Calculated properties

Within r²SCAN, Os2IrTe6 in Pbca is found to have a formation energy from the elements of -0.17 eV/atom.
MnLa3ON4 in I4/mcm was studied in r²SCAN, where its formation energy from the elements equals -1.73 eV/atom.
BPH4 in Pmn21 was studied in r²SCAN+rVV10, where its total magnetic moment per atom equals 0.00 Bohr magnetons per atom.
Within r²SCAN, GaO in Amm2 is found to have a total magnetic moment per atom of 0.00 Bohr magnetons per atom.
Within r²SCAN+rVV10, ZnIn3AsS4 in P1 is found to have a calculated E_g^dir of 1.65 eV.
Within linear response in r²SCAN, AgPt2Ra2 in Immm is found to have an e-ph coupling parameter λ from the r²SCAN meta-GGA of 0.31.
Within r²SCAN, V3ON(01-12) surface in R-3 is found to have an electron work function of 3.30 eV.
Within r²SCAN, for the best-conducting or the mean polarisation, Ca2Th4P5 in I4/mmm is found to have an energy ħω_pl of the lowest plasma resonance (highest-conductivity or mean polarisation) of 1.65 eV.
Within BEEF-vdW, Ni3SiH in R-3c (compare: mixture) is found to have a BEEF-vdW formation energy of -0.256 eV/atom, a Bayesian error estimate for the energy of formation (BEEF-vdW) of 0.100 eV/atom, an ensemble spread of the energy of decomposition into competing phases of 21 meV atom⁻¹ and a fraction of the ensemble in which it is lower in energy than the mixture of competing phases of 0.00 %.
Within r²SCAN+rVV10, MgCs2Te2 in Cmc21 is found to have a total magnetic moment per atom of 0.00 Bohr magnetons per atom.
RuO4 in C2/c was studied in optB86b-vdW, where its formation energy from the elements equals -0.76 eV/atom. Experiment gives it a formation enthalpy of -240 kJ/mol (monoclinic, 298 K).
Within r²SCAN, CaCuTeF in P4/nmm is found to have a rigidity modulus of 16 GPa and a Young's modulus of 43 GPa.
Within r²SCAN+rVV10, SrSe3 in P-4 is found to have a total magnetic moment per atom of 0.00 Bohr magnetons per atom.
Al3CuRb2Te6 in C2/c was studied in r²SCANh, where its formation energy from the elements equals -0.85 eV/atom.
Ni4Si3P in Pm was studied in r²SCAN, where its total magnetic moment per atom equals 0.00 Bohr magnetons per atom.
Within r²SCAN, Ti5Si3C in P63/mcm is found to have a room-temperature resistivity of 60.2 μΩ·cm.
Within r²SCAN, quasi-harmonic to first order, EuCuIn4 in Cmcm is found to have a mean linear thermal expansion coefficient at 300 K from r2SCAN of 20.7 10⁻⁶/K, an average Grüneisen parameter at 300 K (r2SCAN) of 1.92 and a constant-volume thermal pressure coefficient at 300 K from the r2SCAN functional of 3.34 MPa/K.
Within r²SCAN, Ga4K4Ge12Si7 in P-43n is found to have a theoretical density of 4.17 g cm⁻³, a decomposition energy ΔE_d (compound minus competing phases) of 4 meV atom⁻¹ and an E_coh per atom of 3.64 eV/atom.
In8Au5Cs2 in R-3m was studied in r²SCAN, where its theoretical density equals 8.05 g cm⁻³, its decomposition energy ΔE_d (compound minus competing phases) equals 40 meV atom⁻¹, its E_coh per atom equals 2.81 eV/atom and its density of states at the Fermi level equals 0.31 per eV per atom.
SnCaSe2 in R-3m was studied in r²SCAN+rVV10, where its rigidity modulus equals 32 GPa and its Young's modulus equals 79 GPa.
Within HSE06, Cd2B2O5 in P-1 is found to have a calculated electronic band gap of 4.32 eV.
Within r²SCAN, ZnBa2As2 in Ibam (temperature: 300) is found to have a κ_L along the highest-κ direction at 300 K (r2SCAN, BTE) of 1.71 W/(m·K), an isotopically pure average lattice thermal conductivity at 300 K (r2SCAN, BTE) of 1.39 W/(m·K), a four-phonon (4ph) share of scattering among the phonons responsible for heat transport at 300 K from the Peierls–Boltzmann equation in r2SCAN of 5.9 %, a thermal-conductivity-weighted median phonon mean free path at 300 K from r2SCAN BTE calculations of 20.7 nm, a lattice thermal conductivity κ_a at 300 K from r2SCAN BTE calculations of 1.11 W/(m·K) and a lattice thermal conductivity along the b axis at 300 K (BTE, r2SCAN) of 1.35 W/(m·K).
ordered Hf0.5Zr0.5Br4 in C2 was studied in HSE06, where its calculated E_g^dir equals 3.54 eV and its calculated band gap with SOC equals 3.26 eV.
Within r²SCAN, SrBa2O3(103) surface in Immm is found to have a valence band maximum below the vacuum level of 3.21 eV.
Within r²SCAN+D4, Au2Li4Te3(01-11) surface in P-3m1 (remark: perhaps lowered by a distortion) is found to have an E_surf of 0.25 J/m².
VMg3O2N2 in R-3m was studied in r²SCAN, where its bulk modulus equals 197 GPa.
MoTi3C3 in Cmcm was studied in r²SCAN, where its bulk modulus equals 246 GPa.
Within r²SCAN, GeO in R3 is found to have a rigidity modulus of 27 GPa and a Young's modulus of 67 GPa.
Within Boltzmann equation in r²SCAN+rVV10, TaCs3Te4 in Pnma (temperature: 300) is found to have an average κ_L at 300 K (BTE, r2SCAN) of 0.16 W/(m·K), a lattice thermal conductivity along the least conductive direction at 300 K (BTE, r2SCAN) of 0.15 W/(m·K), a max/min LTC anisotropy at 300 K (DFT-r2SCAN + BTE) of 1.19, a r2SCAN+vdW average phonon linewidth-to-frequency ratio at 300 K of 7.1 % and an off-diagonal share of the phonon thermal conductivity at 300 K (r2SCAN including dispersion interactions) of 62 %.
AlGaCs4Sb4(210) surface in Pnma was studied in r²SCAN, where its valence band maximum below the vacuum level equals 3.26 eV.
Within r²SCAN, Sn2HgGe4SiAs2 in I-4m2 is found to have a rigidity modulus of 33 GPa and a Young's modulus of 85 GPa.
MnZnO3 in R3c was studied in r²SCAN, where its V/N equals 9.4 Å³/atom.